crystal & case & theory & remark & IAO charge on Mn [e] & Knizia IAO charge on the ligated Cl atom [e] & average IAO charge per water ligand [e] & hydroxide ligand IAO charge [e] & most positive IAO partial charge among the hydrogen atoms [e] & electron spin population at the manganese centre \\
\hline
[MnCl(OH)(H$_{2}$O)$_{4}$] dissolved in water & octahedral sextet, five unpaired electrons & ωB97M-V/SMD//B3LYP-D4 with no outer waters & a structure keeps a stray imaginary mode & 1.40 & -0.81 & 0.04 & -0.75 & 0.428 & 4.79 \\